DFT results

amorphous indium aluminum oxide (In:Al = 2:1 in atomic ratio) with interstitial hydrogen, in charge state -1, bonded as H–O(In)3 with O–In distances 2.20, 2.20, 2.25 Å, next O 1.52 Å from H by r2SCAN (remark: a learned potential made the glass; this method's wavenumbers just missed their lab check) → harmonic O-H stretch wavenumber 2432 cm-1, O-H bond length 1.033 Å, Bader charge of H 0.62 e
H interstitial defect in a-In-Ga-Sn-Zn-O (In:Ga:Sn:Zn = 2:1:1:2 at.), charge state -1, hydroxyl group, bonds O–In 2.25 Å, O–Ga 2.26 Å, O–Zn 2.27 Å, nearest H···O contact 2.3 Å by r2SCAN (remark: a learned potential made the glass; this method's wavenumbers just missed their lab check) → harmonic O-H stretch wavenumber 3608 cm-1, O-H bond length 0.972 Å, Bader charge of H 0.57 e
interstitial hydrogen in amorphous indium tin zinc oxide (In:Sn:Zn = 1:1:1), hydrogen forming a hydroxyl on oxygen bound to In, Zn and In at 2.06, 2.21 and 2.26 Å, closest other O 1.88 Å from H, charge state -1 by r2SCAN (remark: a learned potential made the glass; this method's wavenumbers just missed their lab check) → harmonic O-H stretch wavenumber 3551 cm-1, O-H bond length 0.972 Å, Bader charge of H 0.59 e
amorphous gallium tin oxide (Ga:Sn = 1:1 in atomic ratio) with interstitial hydrogen, charge -1, as a hydroxyl whose O is bonded to Ga at 1.80 Å, with the next O 2.24 Å from H by r2SCAN (remark: a learned potential made the glass; this method's wavenumbers just missed their lab check) → harmonic O-H stretch wavenumber 3659 cm-1, O-H bond length 0.970 Å, Bader charge of H 0.59 e
interstitial hydrogen in amorphous indium gallium magnesium oxide (In:Ga:Mg = 1:1:1), charge +1 (hydroxyl), O–Ga bond length 1.96 Å, O–In 2.14 and 2.28 Å, H to next O 1.57 Å by r2SCAN (remark: a learned potential made the glass; this method's wavenumbers just missed their lab check) → harmonic O-H stretch wavenumber 2892 cm-1, O-H bond length 1.005 Å, Bader charge of H 0.62 e
interstitial H in amorphous In-Hf oxide (In:Hf = 5:1), charge +1, as a hydroxyl whose O is bonded to In at 2.10 Å, In at 2.24 Å, In at 2.36 Å, with the next O 1.52 Å from H by r2SCAN (remark: a learned potential made the glass; this method's wavenumbers just missed their lab check) → harmonic O-H stretch wavenumber 2695 cm-1, O-H bond length 1.014 Å, Bader charge of H 0.60 e
H interstitial defect in amorphous SnO2, q = +1, O–H group with O–Sn = 2.08, 2.16 Å and H···O = 2.02 Å to the next O by r2SCAN (remark: a learned potential made the glass; this method's wavenumbers just missed their lab check) → harmonic O-H stretch wavenumber 3560 cm-1, O-H bond length 0.975 Å, Bader charge of H 0.62 e
interstitial hydrogen in amorphous indium hafnium zinc oxide (In:Hf:Zn = 3:1:2), charge +1 (hydroxyl), O–Zn bond length 2.16 Å, O–In 2.26 and 2.27 Å, H to next O 2.04 Å by r2SCAN (remark: a learned potential made the glass; this method's wavenumbers just missed their lab check) → harmonic O-H stretch wavenumber 3546 cm-1, O-H bond length 0.976 Å, Bader charge of H 0.59 e
interstitial H in amorphous In-W oxide (In:W = 5:1), charge -1, as a hydroxyl whose O is bonded to In at 2.16 Å, In at 2.18 Å, In at 2.40 Å, with the next O 1.92 Å from H by r2SCAN (remark: a learned potential made the glass; this method's wavenumbers just missed their lab check) → harmonic O-H stretch wavenumber 3570 cm-1, O-H bond length 0.976 Å, Bader charge of H 0.61 e
interstitial H in amorphous In2O3 (in cells of 150 atoms), q = +1, O–H group with O–In = 2.09, 2.14 Å and H···O = 1.62 Å to the next O by r2SCAN (remark: a learned potential made the glass; this method's wavenumbers just missed their lab check) → harmonic O-H stretch wavenumber 2876 cm-1, O-H bond length 1.007 Å, Bader charge of H 0.60 e
interstitial H in amorphous In-Mg oxide (In:Mg = 5:1), charge +1, as a hydroxyl whose O is bonded to In at 2.19 Å, In at 2.22 Å, In at 2.26 Å, with the next O 1.77 Å from H by r2SCAN (remark: a learned potential made the glass; this method's wavenumbers just missed their lab check) → harmonic O-H stretch wavenumber 3337 cm-1, O-H bond length 0.985 Å, Bader charge of H 0.62 e
interstitial hydrogen in amorphous indium aluminum zinc oxide (In:Al:Zn = 3:1:2), charge -1 (hydroxyl), O–Zn bond length 2.00 Å, O–In 2.24 and 2.37 Å, H to next O 2.25 Å by r2SCAN (remark: a learned potential made the glass; this method's wavenumbers just missed their lab check) → harmonic O-H stretch wavenumber 3578 cm-1, O-H bond length 0.976 Å, Bader charge of H 0.60 e